Q: What does DFT (PBE) give for AgPd₆AuSn₄ in No. 12 (-1% (001) biaxial strain)?
A: The DOS within ~0.4 eV of EF is 0.332 states/eV per atom.

Q: What does r2SCAN meta-GGA give for In6NP3Sb2 in P3m1 (-2.4% uniaxial strain along [1-100], other dimensions held) (remark: doubtful: the k-mesh, or the interpolation on it, may be too coarse)?
A: The DOS within ~0.4 eV of EF is 0.072 states/eV per atom.

Q: What does r2SCAN meta-GGA give for AlB₂P₃ in No. 187?
A: The DOS within ~0.4 eV of EF is 0.228 states/eV per atom.

Task: estimate the r2SCAN meta-GGA result for ordered Ta₀.₅Nb₀.₅P in No. 25 (Pmm2 ordered phase, 38% dissimilar pairs).
Answer: DOS within ~0.4 eV of EF 0.187 states/eV per atom and relative energy vs. the Pmm2 ordering with 25% heteroatomic pairs -0.445 meV atom⁻¹

Q: What does DFT-LDA give for MoVS₄ in No. 164?
A: The DOS within ~0.4 eV of EF is 0.361 states/eV per atom, the DOS spin polarization near EF is -7.82 % and the largest on-site spin moment is 0.351 μB.

Q: What does r2SCAN meta-GGA give for Ni₃O₄ in No. 227 (+2% (001) biaxial strain)?
A: The DOS within ~0.4 eV of EF is 0.628 states/eV per atom, the energy relative to the unstrained structure is 4.903 meV atom⁻¹ and the mean in-plane normal stress in the tension-positive convention is 3.939 GPa.

Task: estimate the WC result for hexagonal FeGe (spin-polarized, FM).
Answer: DOS within ~0.4 eV of EF 0.798 states/eV per atom, DOS spin polarization near EF -54.34 % and largest on-site spin moment 1.345 μB
When FeGe (hexagonal, P6/mmm) is measured, the ordered moment is 1.7 μB (for Fe, neutron diffraction).

Q: What does DFT (PBE) give for rhombohedral Sb in No. 166 (remark: doubtful)?
A: The DOS within ~0.4 eV of EF is 0.136 states/eV per atom.

Task: estimate the DFT (PBEsol) result for HfZrC2 in R-3m.
Answer: DOS within ~0.4 eV of EF 0.155 states/eV per atom

Task: estimate the DFT (PBEsol) result for MnTe₂ in No. 205 (remark: doubtful).
Answer: DOS within ~0.4 eV of EF 0.856 states/eV per atom

Task: estimate the r2SCAN meta-GGA result for Li₄Ru₃NiO₈ in No. 166.
Answer: DOS within ~0.4 eV of EF 0.303 states/eV per atom, DOS spin polarization near EF -95.18 % and largest on-site spin moment 1.681 μB

Task: estimate the PBE+D3(BJ) result for Mo₃VS₈ in No. 44.
Answer: DOS within ~0.4 eV of EF 0.243 states/eV per atom

Q: What does r2SCAN+rVV10 give for Nb3W3C5 in Cm?
A: The DOS within ~0.4 eV of EF is 0.392 states/eV per atom.

Q: What does DFT (PBEsol) give for Hf₅Ga₃ in No. 193 (-1.2% (0001) biaxial strain)?
A: The DOS within ~0.4 eV of EF is 0.683 states/eV per atom, the energy relative to the unstrained structure is 5.150 meV atom⁻¹ and the mean in-plane normal stress in the tension-positive convention is -3.718 GPa.

Task: estimate the WC result for HfTi₅C₃N₃ in No. 6 ([001]–[010] shear strain: +4.5%).
Answer: DOS within ~0.4 eV of EF 0.309 states/eV per atom, energy relative to the unstrained structure 13.31 meV atom⁻¹ and σ_shear 9.451 GPa

Task: estimate the DFT (PBEsol) result for Co3Pd in Imm2 (spins alternating (100) planes).
Answer: DOS within ~0.4 eV of EF 1.944 states/eV per atom, largest on-site spin moment 1.624 μB and E − E(FM start) 259.1 meV per Co atom